reaction Rh(MeCp)(chd)(g) + 33/2 O3(g) → Rh(s) + C6H6(g) + 6 CO2(g) + 33/2 O2(g) + 9/2 H2O(g), chd: 1,3-cyclohexadiene / CCSD(T) with measured sublimation enthalpies / reaction enthalpy ΔH at T = 298 K -62.54 eV